We ran DFT-HSE06 on interstitial O near the interfaces of the Si(001)/SiO2/HfO2 stack (2.7 Å into the amorphous SiO2 from interface 2, the first interface of SiO2 with HfO2, bonded to 2 Si at charge -1, bonded to 2 Si at charge -2) (remark: one site in one model; shallow levels aren't counted; its rebonding leaves an atom further out short of a bond) and found that its preferred charge state for a Fermi level at the Si valence-band edge is -1 e and its stable charge q with the Fermi energy at the bottom of the Si conduction band is -2 e.
We ran optB86b-vdW on r2SCAN geometries on cadmium impurity atoms dissolved in orthorhombic iridium monosilicide in Pnma, No. 62 (chemical-potential range limited by precipitation of the pure elements or by vacancies forming spontaneously, without other compounds as competing phases) (remark: not checked against measurements) and found that its equilibrium interstitial diffusion activation energy Q in the Ir-rich limit, measured from its lowest-energy site is 3.48 eV and its equilibrium interstitial diffusion activation energy Q in the Si-rich limit, measured from its lowest-energy site is 4.52 eV.
We ran harmonic transition-state theory on rev-vdW-DF2 on the surface step Ru(chd)(CO)* → Ru(CO)* + chd* on the Ru(10-11) surface (chd: 1,3-cyclohexadiene) (remark: this method missed its lab check on barriers; an adsorbate's ring lies on the surface, and has nearly left its metal; close to its periodic image, so may depend on the cell's size; the barrier may be too low, as DFT didn't follow the whole path; DFT didn't follow the whole path) and found that its log10(k_1/s⁻¹), forward step, T = 200 °C is -1.1, its log10(k_1/s⁻¹), forward step, T = 300 °C is 1.3 and its log10(k_1/s⁻¹), forward step, T = 400 °C is 3.1.
When gaseous AsMe2(OiPr) (name: isopropoxydimethylarsine) is calculated with binary-encounter-Bethe (BEB) theory on Hartree-Fock orbitals with an ωB97M-V threshold (remark: not checked against measurements), the total ionisation cross section σ_ion for 70 eV electrons is 18.8 Å², the total ionisation cross section σ_ion for 100 eV electrons is 18.3 Å², the total ionisation cross section σ_ion for 200 eV electrons is 14.5 Å², the total ionisation cross section σ_ion for 500 eV electrons is 8.50 Å² and the total ionisation cross section σ_ion for 1000 eV electrons is 5.14 Å².
We ran r2SCAN+rVV10 on a surface Al atom (bonded to 3 N, and to Cl of the adsorbate; 1.7 Å below the adsorbate-free surface's top heavy atom; one of 2 alike) beside intact adsorbed AlCl3 on AlN(0001) with a 3:4 ratio of adsorbed F to top-layer Al (adsorbate coverage of 1.00 per nm²) (remark: the slab has an unscreened polarization field; partly dissociated, with a bond stretched by over 18%; at best metastable, as a reacted form is lower; a bond of the surface opens) and found that its shortest Al–N bond is 1.89 Å, its longest Al–N bond is 1.90 Å and its distance from surface Al to the bonded Cl atom of the adsorbate is 2.21 Å.
We ran PBE0-D3(BJ)//ωB97X-D3(BJ) (ωB97X-V for some structures) on the bimolecular gas-phase exchange MoF5 + SiH(CH3)3 → MoHF4 + SiF(CH3)3 (remark: not checked against measurements) and found that its doublet TS enthalpy relative to isolated reactants (T = 298 K) is 6.8 kJ mol⁻¹.
We ran HSE06 on r2SCAN geometries on an H atom (neighbours Ga at 1.58 Å (which has 3 O), Zn at 1.76 Å (3 O); nearest O at 2.44 and 2.60 Å) at an O vacancy holding one H (charge 0; as H on metal; the missing O was bonded to 2 Ga and 1 Zn; nearest metals Ga at 1.8 Å, Ga at 1.8 Å, Zn at 1.9 Å, Zn at 3.3 Å and Zn at 3.4 Å) in amorphous Ga-Zn oxide (Ga:Zn = 1:5) (remark: a learned potential made the glass; it may ionize in a larger cell; this form is never the stable one in HSE06) and found that its spin-up minus spin-down s-electron count in the atomic PAW sphere is 0.025 electrons.
When adsorbed Ni(CH3)Cl + adsorbed H → adsorbed NiCl + adsorbed CH4 on Al-terminated Ni2Al3(10-11) is calculated with optB88-vdW//rev-vdW-DF2 (remark: this method puts whole depositions too far uphill), the ΔE_rxn (species adsorbed separately) is 0.14 eV.